formula	symmetry	functional	remark	energy of formation [eV per atom]
trigonal Ba3As2O2Se6	#164	HSE	-	-1.43
CaSnCd2O4	Pmm2	GGA-PBEsol	-	-1.54
L12 Al3Tm	-	r²SCAN	-	-0.39
MoCoNi2	Cmcm	HSE	doubtful: it includes the strain energy of another functional's geometry	0.30
tetragonal MoTi3C4	#139	PET-OMat-S (machine-learned potential)	-	-0.71
tetragonal Rh2Ru	#139	PET-OMAD-S (machine-learned potential)	-	0.02
orthorhombic Sn2Hg4SiGeAs8	#38	PET-MAD-S 1.6 (machine-learned potential)	-	-0.01
tetragonal PdRh3	#123	r2SCAN+SOC	doubtful: it includes the strain energy of another functional's geometry	0.05